DFT results

DFT (PBEsol) gives Cu₂FeSnS₄ (#42) ((001) plane strained biaxially by +3%) a maximum local spin moment of 3.049 Bohr magnetons.
DFT-LDA gives a two-dimensional crystal of MnBr₂ (keeping the FeBr₂ lattice) a calculated Eg of 0.54 eV.
PET-OMat-S (machine-learned potential) gives TaNbN2 (P3m1) a volume of 13.4 Å³ per atom.
DFT (PBEsol) gives VMoN₂ (#164) (+1% [0001] uniaxial strain) a D(E) averaged from about 0.2 eV below to about 0.2 eV above EF of 0.471 states/eV per atom, a mean magnitude of the group velocity on the Fermi surface of 5.009 10⁵ m/s, an E_strain of 2.064 meV/atom and a uniaxial tensile stress (negative in compression) of 7.451 GPa.